PET-MAD-S 1.6 (machine-learned potential) predicts that MgZnO$_2$ [P3m1] (+3% uniaxial strain along [0001], other dimensions held) has a strain energy of 5.970 meV atom⁻¹ and a uniaxial stress σ (positive in tension) of 5.381 GPa. PET-MAD-S 1.6 (machine-learned potential) predicts that HfZrTa$_2$Si$_4$ [Pmmm] has a lowest optical phonon frequency at Γ (imaginary shown as negative) of -81.42 cm-1.